Simulation summary

Crystal  Space group  Method  Remark  m$_{e}$* [m_0]
InNbO$_{6}$Pb$_{2}$  #38  DFT (PBEsol)  doubtful  0.89